Formula	System	Theory	Remark	Result
aqueous cleavage of the Si-O bond of SiF3-OPO(OH)2 (a cluster model of phosphosilicate glass) by F⁻	3 extra explicit H2O, [etchant] = 1 M, associative pathway	r2SCAN-D4/SMD//B3LYP-D4	this method missed its lab check; no saddle was found, so a constrained structure stands in for it	relative Gibbs energy of TS1 (Si-O formation, 25 °C, separated reactants taken as zero) -31.7 kJ mol⁻¹
Si–O bond-breaking reaction in the etching of SiO2 by aqueous OH⁻ with N(CH3)4⁺, modeled by the Si(OH)F2-OSiH3 cluster	3 extra explicit H2O, [preassociated etchant] = 1 M, associative alternative to the lowest-energy path found	PBE0-D3(BJ)/SMD//B3LYP-D4	this method missed its lab check	activation free energy at 25 °C (largest rise from the reactants or any earlier minimum) 58.3 kJ mol⁻¹
amorphous oxide of In and Ga in the atomic ratio 1:2	O atom (neighbours Ga at 1.91 Å (which has 4 O), In at 2.18 Å (5 O), In at 2.27 Å (6 O), In at 2.42 Å (4 O); 3.4 Å from the defect) at an O vacancy (charge +1; the missing O was bonded to 1 In and 2 Ga; nearest metals In at 2.1 Å, Ga at 2.3 Å, Ga at 2.4 Å, In at 3.1 Å and Ga at 3.5 Å)	LAK on r2SCAN geometries	a learned potential made the glass; this form is never the stable one in HSE06	s contribution to the local spin moment in the PAW sphere 0.007 electrons; atomic p spin population (PAW sphere) 0.053 electrons
adsorbed OH on the Al/Sc-terminated (111) surface of Al3Sc	lateral cell area: 1.16 nm²	optB88-vdW//rev-vdW-DF2	not checked against measurements; the surface itself rearranges	average formation energy per adsorbate with respect to H2O and H2 gases, 14.6 adsorbates/nm² -1.44 eV